Calculations on amorphous La-doped TiO$_2$ (24 cation % La) with r2SCAN+rVV10 (remark: a learned potential made the glass) yield a mean Born charge (La) of 4.50 e, a mean Born charge (O) of -2.56 e and a mean Born charge (Ti) of 4.92 e.

With r2SCAN+rVV10, we obtain for amorphous germanium-arsenic-selenium (25 at.% Ge, 10 at.% As and 65 at.% Se) (remark: a learned potential made the glass) a mean Born charge (As) of 1.57 e, a mean Born charge (Ge) of 2.36 e and a mean Born charge (Se) of -1.16 e.

With r2SCAN+rVV10, we obtain for a-Nb$_{19.9}$La$_{12.2}$O$_{67.9}$ (remark: a learned potential made the glass) a mean Born charge (La) of 4.46 e, a mean Born charge (Nb) of 5.52 e and a mean Born charge (O) of -2.42 e.

Calculations on amorphous Na-doped SiO$_2$ (16 cation % Na) with r2SCAN+rVV10 (remark: a learned potential made the glass) yield a mean Born charge (Na) of 1.07 e, a mean Born charge (O) of -1.61 e and a mean Born charge (Si) of 3.16 e.

With r2SCAN+rVV10, we obtain for a-Si$_{27.3}$Y$_{7.7}$La$_{3.5}$O$_{41.8}$N$_{19.7}$ (remark: a learned potential made the glass) a mean Born charge (La) of 3.97 e, a mean Born charge (N) of -2.33 e, a mean Born charge (O) of -1.99 e, a mean Born charge (Si) of 3.19 e and a mean Born charge (Y) of 3.74 e.

With r2SCAN+rVV10, we obtain for amorphous silicon-arsenic-tellurium (27 at.% Si, 20 at.% As and 53 at.% Te) (remark: a learned potential made the glass) a mean Born charge (As) of -0.01 e, a mean Born charge (Si) of 1.66 e and a mean Born charge (Te) of -0.82 e.

Calculations on amorphous germanium-arsenic-tellurium-selenium (13 at.% Ge, 42 at.% As, 25 at.% Te and 20 at.% Se) with r2SCAN+rVV10 (remark: a learned potential made the glass) yield a mean Born charge (As) of 0.56 e, a mean Born charge (Ge) of 2.17 e, a mean Born charge (Se) of -1.67 e and a mean Born charge (Te) of -0.83 e.

With r2SCAN+rVV10, we obtain for a-Al$_{20.8}$Hf$_{17.7}$O$_{51}$N$_{10.4}$ (remark: a learned potential made the glass) a mean Born charge (Al) of 2.87 e, a mean Born charge (Hf) of 4.63 e, a mean Born charge (N) of -2.63 e and a mean Born charge (O) of -2.25 e.